Calculated properties

1. C₁₈H₁₀I₂O₂S₂ (P2₁/c, No. 14): HSE06+D3(BJ) E_f -0.07 eV per atom
2. ordered Hg₀.₆Zn₀.₄S (I4̄m2, No. 119): DFT-PBEsol E_f -0.41 eV per atom
3. Ag7Cu (C2/m): PET-OMAD-S (machine-learned potential) E_f 0.04 eV per atom
4. CaPdO₃ (P6₃/mmc, No. 194): BEEF-vdW E_f -1.34 eV per atom
5. V₆NO (R3̄, No. 148): r2SCAN+rVV10 (remark: doubtful: it includes the strain energy of another functional's geometry) E_f -0.94 eV per atom
6. PdPtNi₂Si₄ (P1, No. 1), P1 order with 33% unlike pairs: MACE-MPA-0 (machine-learned potential) E_f -0.56 eV per atom
7. FeIn₄ (Im3̄m, No. 229): MS-B86bl E_f 0.06 eV per atom
8. Na₄C₄P₃N (Pmm2, No. 25): MACE-MPA-0 (machine-learned potential) (remark: doubtful: it relaxed to a cell whose proportions differ from the given one's by over 8%) E_f 0.42 eV per atom